When the reaction Ru(cymene)(chd)* → Ru(cyclo[C(C(CH3)2)CHCHC(CH3)CHCH])(chd)* + H* on Ru(0001) precovered with 7.5 O per nm² (1.59 nm² cell, chd: 1,3-cyclohexadiene, cymene: p-cymene) is calculated with r²SCAN+rVV10//rev-vdW-DF2 (remark: the same calculation in rev-vdW-DF2 missed its lab check on clean surfaces' barriers; includes a transfer of charge that depends on the cell, and is probably overstated), the E_TS − E_IS, with the adsorbed reactant as initial state is 0.76 eV.
When the exchange reaction WO2(CH3)Cl(g) + Al(CH3)3(g) → WO2(CH3)2(g) + Al(CH3)2Cl(g) is calculated with transition-state theory with Eckart tunneling on ωB97M-V//ωB97X-D3(BJ) (remark: not checked against measurements; overstated, as the saddle lies below the reactants; the pair may be trapped as a complex), the common logarithm of the limiting high-pressure reaction probability per collision at 100 °C is -0.1, the common logarithm of the limiting high-pressure reaction probability per collision at 200 °C is -0.9, the common logarithm of the limiting high-pressure reaction probability per collision at 300 °C is -1.8 and the common logarithm of the limiting high-pressure reaction probability per collision at 400 °C is -2.5.
When Mo migration in bulk fcc Rh is calculated with RPBE (remark: the same calculation in r2SCAN missed its lab check), the substitutional Mo energy relative to the most stable Mo site there is 0.00 eV and the relative stability of the Mo_Rh–V_Rh pair (energy above the most stable Mo state there) is 1.63 eV.
We ran PBEsol on r²SCAN geometries on Ni diffusing interstitially in RuSi (Pm-3m, no. 221) (remark: not checked against measurements) and found that its migration barrier in all three dimensions is 0.37 eV and its solution energy at the highest saddle point, relative to bulk Ni is 5.94 eV.